Computed values

When the Ba1 Hf2 O6 Sr1(001) surface (P4/mmm) is calculated with r²SCAN, the γ_surf is 1.21 J/m^2.

When the (11-20) surface of YPt2B (P6222) is calculated with r²SCAN, the γ_surf is 1.71 J/m^2.

We ran r²SCAN on the Cd1 O2 Zn1(010) surface (Pmc21) and found that its γ_surf is 0.96 J/m^2.

When the Ag1 Cu4 O8 Zn1(001) surface (I-4m2) is calculated with r²SCAN, the γ_surf is 0.96 J/m^2.